DFT results

tetragonal AgZn2Al (#119) by PET-OMat-S (machine-learned potential) => frequency of the lowest Γ-point optical mode (negative values denote imaginary frequencies) 104.0 1/cm
trigonal Sc2O (#164) by LDA (remark: doubtful: it includes the strain energy of another functional's geometry) => formation enthalpy -2.23 eV atom⁻¹